DFT results

1. trigonal AlGaB2N4 in #156, neutral antisite boron on the gallium sublattice, 32-atom supercell, referenced to the pure elements: MACE-MPA-0 (machine-learned potential) formation energy -1.63 eV
2. cubic Pd in #225, (001)-oriented surface, slab thickness = 7.8 Å: PBEsol work function 5.24 eV; vs experiment: Pd (Fm-3m): work function = 5 eV (photoelectric)